DFT results

When ScVBr6 (P-31m) (-1% [1-100] uniaxial strain) is calculated with rVV10, the average Poisson strain is 0.216 %. When Fe3Co4Pt (Cmmm) is calculated with MACE-MPA-0 (machine-learned potential), the minimum optical phonon frequency ω_min at the Γ point (imaginary modes negative) is 67.28 1/cm. When CsNaCd8P6 (Pmmm) is calculated with MACE-MPA-0 (machine-learned potential), the ΔEf is -0.13 eV per atom. When ordered In0.4Ga0.6Sb (R3m) is calculated with r2SCAN, the atomic volume is 31.4 A^3/atom. We ran RPBE on Li3LaBi2 (P-3m1) (-2% equibiaxial strain in (0001)) (remark: without LO-TO splitting) and found that its ω_max(Γ) is 355 1/cm. We ran PBEsol on sodium metagermanate (Cmc2_1) and found that its hole effective mass (harmonic mean over directions) is 3.266 m_0. We ran optB86b-vdW on a 2D sheet of TiSnF8 (+2% in-plane biaxial strain) and found that its electron affinity χ is 6.93 eV. We ran PBEsol on TiVMnFe (P4mm) (remark: doubtful: the average over energy may be far from the value at the Fermi level itself, and can even change the other way) and found that its average DOS within approximately ±0.2 eV of the Fermi level is 0.292 states/eV per atom. When TiGeO4 (Pmmm) (+2% [100] uniaxial strain, lateral dimensions fixed) is calculated with HSE06, the calculated minimum direct band gap is 2.792 eV. When MnFeAs (P-62m) is calculated with PBE (remark: doubtful), the average DOS within approximately ±0.2 eV of the Fermi level is 0.433 states/eV per atom and the near-EF spin polarization is -28.56 %. When ordered Si0.5Ge2.5N4 (R-3m) is calculated with SevenNet-l3i5 (machine-learned potential), the GH is 151.6 GPa, the E_VRH is 373.0 GPa, the elastic stiffness constant C11 is 456.5 GPa, the elastic stiffness constant C12 is 136.1 GPa, the elastic stiffness constant C13 is 102.6 GPa and the elastic stiffness constant C33 is 479.6 GPa. We ran PBE on tantalum monophosphide (I4_1md) and found that its minimum optical phonon frequency ω_min at the Γ point (imaginary modes negative) is 137.1 1/cm. We ran SCAN on Ta2CN (P-6m2) (+2.4% [0001] uniaxial strain) and found that its average DOS within approximately ±0.2 eV of the Fermi level is 0.489 states/eV per atom, its mean Fermi speed is 4.072 10⁵ m/s, its energy relative to the unstrained structure is 14.90 meV atom⁻¹ and its uniaxial tensile stress (negative in compression) is 17.97 GPa. We ran PET-OMat-S (machine-learned potential) on InAl5P2As4 (Pmm2) (-2.4% equibiaxial strain in (010)) and found that its energy relative to the unstrained structure is 12.26 meV atom⁻¹ and its average of the two in-plane principal stresses (tension taken as positive) is -3.511 GPa. When NbMo2 (P-3m1) is calculated with PBE, the average DOS within approximately ±0.2 eV of the Fermi level is 0.556 states/eV per atom and the mean Fermi speed is 7.390 10⁵ m/s. We ran PET-MAD-S 1.6 (machine-learned potential) on ordered HfS1.75Se0.25 (R3m) and found that its ΔEf is -1.79 eV per atom. We ran optB86b-vdW on TiTaCu2 (Pmm2) and found that its calculated band gap is 0.00 eV. When silver chromium disulfide (R-3m) is calculated with PBEsol, the volumetric mass density is 5.016 g cm⁻³, the ⟨dNN⟩ is 2.345 Å, the lattice parameter a is 3.447 Å, the lattice parameter c is 21.62 Å and the average distance from the Ag site to its 2 nearest neighbors is 2.341 Å. When monoclinic Cr3Se4 (C2/m) (+1.6% uniaxial strain along [010], other dimensions held) is calculated with LDA, the average DOS within approximately ±0.2 eV of the Fermi level is 0.327 states/eV per atom, the near-EF spin polarization is 93.49 % and the largest on-site spin moment is 3.755 μB. In the lab, unstrained Cr3Se4 (C2/m) shows an ordered moment of 4 μB (for Cr, 4.2 K, Cr I site). When a sheet of MoReS4 (+1.6% biaxial strain in its plane) is calculated with r2SCAN, the work function Φ is 4.59 eV. When a 2D sheet of BiInSe3 (-0.8% in-plane biaxial strain) is calculated with PBE+SOC, the calculated minimum direct band gap is 1.080 eV. When copper antimony ditelluride (P-4m2) is calculated with LDA (remark: doubtful), the mean Fermi speed is 6.057 10⁵ m/s. We ran PET-MAD-S 1.6 (machine-learned potential) on Ta2Nb3VN6 (P3m1) (+1% [1-100] uniaxial strain) and found that its energy relative to the unstrained structure is 1.677 meV atom⁻¹ and its uniaxial tensile stress (negative in compression) is 4.994 GPa. We ran vdW-DF-cx on SrCaFeBiO6 (F-43m) and found that its average DOS within approximately ±0.2 eV of the Fermi level is 0.262 states/eV per atom, its near-EF spin polarization is -81.69 % and its largest on-site spin moment is 2.424 μB. We ran LDA on MoSn2S6 (C2/m) and found that its net magnetic moment μ is 0.00 μB/atom. We ran r2SCAN on ordered TiSi0.5Ge0.5 (P-6m2) (remark: without LO-TO splitting) and found that its ω_max(Γ) is 397 1/cm. When Ba2YTaO6 (P4/mmm) (-1% uniaxial strain along [110]) is calculated with CHGNet 0.3.0 (machine-learned potential), the atomic volume is 15.6 A^3/atom. When a 2D sheet of HfZrN2Br2 (uniaxially strained in-plane by +6%, normal to a shortest lattice vector, remaining dimensions unchanged) is calculated with PBEsol, the electron affinity χ is 4.60 eV. We ran WC on MgHgTe2 (P3m1) and found that its hole effective mass (harmonic mean over directions) is 0.154 m_0, its GH is 11.12 GPa, its E_VRH is 30.41 GPa, its elastic stiffness constant C11 is 55.26 GPa and its elastic stiffness constant C12 is 32.60 GPa. We ran WC on TiTa2N3 (I4/mmm) (remark: doubtful: it includes the strain energy of another functional's geometry) and found that its ΔEf is -1.34 eV per atom. When In2GaAlO6 (Cm) (-0.8% [010] uniaxial strain) is calculated with PBE, the lattice parameter a is 12.68 Å, the b-axis lattice constant is 3.212 Å, the lattice parameter c is 6.028 Å, the volumetric mass density is 5.770 g cm⁻³, the ⟨dNN⟩ is 1.932 Å and the minimum first-shell coordination distance d_min of O is 1.805 Å. When TaRu2Al (P4/mmm) (+1.8% shear, axes [100] and [001]) is calculated with LDA, the calculated band gap is 0.00 eV.